## Gd-doped wurtzite Al0.67Sc0.33N with Gd on 12.5% of cation sites, σ = 0, monodomain, single SQS configuration, Al26Sc16Gd6N48
r²SCAN+rVV10 results
e33^clamped-ion: -0.52 C m⁻²
relaxed-ion minus clamped-ion piezoelectric constant e33: 3.13 C m⁻²
elastic stiffness coefficient C33, clamped-ion contribution: 341 GPa

## gas-phase reaction MoO2Br2 + Si(NH2)4 → MoO(NHSi(NH2)3)(OH)Br2, second reactant: a molecular model of an amino group; surface modeled: silicon nitride
PBE0-D3(BJ)//ωB97X-D3(BJ) (ωB97X-V for some structures) results
remark: not checked against measurements; another of the model's groups binds in the highest saddle, which may lie too low
singlet TS enthalpy relative to isolated reactants (T = 298 K): 44.4 kJ/mol